First-principles data

α-cristobalite SiO2(101) at a hydroxyl coverage of 4.9 nm⁻² (one OH per silanol Si), reaction O-H* + BCl3 + MeNH2 → O-BCl2* + MeNH2·HCl (first ligand exchange), simulation cell of area 1.63 nm² by r²SCAN+rVV10 (remark: this method missed its lab check on barriers; a barrierless path may exist; a higher saddle may lie on the way; the saddle covers only a later part of the step) => activation barrier (from the start of the path) 0.19 eV, transition-state energy (relative to the separated reactants) -2.48 eV, overall barrier (largest rise from any state to a later one, desorption included) 1.43 eV
HfO2 (Pca21), Ta on Hf's site, charge 0, spin 1/2, about C1 symmetry, nucleus: O with 1 Ta at 2.13 Å and 3 Hf at 2.13 to 2.23 Å, 2.13 Å from the atom with the most spin by HSE06 (remark: the electron may be partly the host's own) => isotropic ¹⁷O hyperfine coupling a 1.01 MHz, axial ¹⁷O hyperfine coupling b (A∥ = a + 2b) -4.54 MHz, quadrupole coupling eQVzz/h of ¹⁷O -1.88 MHz, field-gradient asymmetry η 0.71, net spin on the atom (in its Voronoi cell) 0.041 electrons, net p spin on the atom (in its PAW sphere) 0.009 electrons